Crystal; Symmetry; Case; Functional; Remark; Enthalpy of formation [eV/atom]; experiment
CdSnAt4; P21/m, monoclinic; -; HSE06; doubtful: it includes the strain energy of another functional's geometry; -0.84; -
InGa4As5; Cm; -; HSE06; -; -0.43; -
MoNi3; P63/mmc, hexagonal; -; SevenNet-l3i5 (machine-learned potential); -; -0.09; -
PdAuCu2Sn2; Imma, orthorhombic; -; PET-OMat-S (machine-learned potential); -; -0.17; -
Ta2S5; C2/c, monoclinic; -; PET-OMAD-S (machine-learned potential); -; -0.79; -
LaRhGe; P63/mmc, hexagonal; -; r2SCAN; -; -0.94; -
Co5Ga4Al; P4/mmm; -; LDA; doubtful: it includes the strain energy of another functional's geometry; -0.40; -
Cs2CeIBr5; Cm, monoclinic; -; MS2; doubtful: it includes the strain energy of another functional's geometry; -1.85; -
ordered GaTe0.25Se0.25S0.5; Pm, monoclinic; 2D sheet, 1 monolayer; rVV10; -; -0.51; -
ordered Ba0.5Sr0.5ZnSi0.5Sn0.5; P3m1, trigonal; -; r2SCAN; -; -0.53; -
In2GaP2As; Cm, monoclinic; -; HSE06; -; -0.38; -
Ta3Ir2PdGaIn2; Amm2, orthorhombic; -; PBEsol; -; -0.35; -
TiCr3CuTe8; R3m; -; SevenNet-l3i5 (machine-learned potential); -; -0.35; -
SrRuAgP; P4/nmm, tetragonal; -; mBEEF; doubtful: it includes the strain energy of another functional's geometry; -0.68; -
Nb2AsP; C2; -; r2SCAN; -; -0.94; -
Co2Pd2Ni5; C2/m, monoclinic; -; SevenNet-0 (machine-learned potential); -; 0.09; -
Co2NiCu3; P3m1, trigonal; -; r2SCAN; -; 0.07; -
PdAu2Sn2Sb2; C2/m; -; r2SCAN+SOC; doubtful: it includes the strain energy of another functional's geometry; -0.22; -
La4OsRhFe2Si8; Cm; -; MACE-MPA-0 (machine-learned potential); -; -0.75; -
ordered ZnSe0.25S0.25Te0.5; I-4, tetragonal; -; WC; doubtful: it includes the strain energy of another functional's geometry; -0.54; -
YSc4N5; C2/m, monoclinic; -; r2SCAN; -; -2.14; -
AuCu3In; Imma, orthorhombic; -; LDA; doubtful: it includes the strain energy of another functional's geometry; 0.01; -
Hf2Ni3; Cmce, orthorhombic; -; r2SCAN; -; -0.40; -
BaSi2; P6/mmm, hexagonal; -; MACE-MPA-0 (machine-learned potential); -; -0.32; BaSi2 (Pnma): formation enthalpy = -36.6 kcal/mol (298 K)